Calculated properties

formula	symmetry	case	functional	remark	specific surface energy [J/m^2]
Sr4Ag intermetallic	#87	(001) surface, 8.1 Å thin film	r²SCAN	-	0.49
USeTe(110) surface	#62	3.7 Å thin film	PBEsol+SOC	-	0.58
ordered InP0.5As0.5(110) surface	#31	8.2 Å thin film	HISS	doubtful: it includes the strain energy of another functional's geometry	0.92
KLiCu2Cl4	I222	(001) surface, 8.0 Å film	rev-vdW-DF2	doubtful: it includes the strain energy of another functional's geometry	0.19
LuTlPo2(11-20) surface	#166	13.2 Å thin film	optB88-vdW	-	0.53
strontium calcium mercury arsenide SrCaHgAs2	#36	(100) surface, 8.7 Å thin film	r2SCAN+SOC	doubtful: it includes the strain energy of another functional's geometry	0.90
alpha-cristobalite GeO2	P41212	(001) surface, 10.8 Å film	PBEsol	-	1.55
Ga5NPAs3(010) surface	#8	7.6 Å thin film	PBEsol	-	0.63